DFT (PBEsol) gives ordered Mg₀.₁₂₅Zn₀.₈₇₅S (No. 6) a mean distance between the sulfur site and the 4 closest atoms of 2.338 Å.
DFT (PBE) predicts that AuLiS₂ (No. 15) has a mean distance between the sulfur site and the 4 closest atoms of 2.467 Å.
DFT (PBEsol) predicts that InAg7S4 (C2/m) has a mean distance between the sulfur site and the 4 closest atoms of 2.422 Å.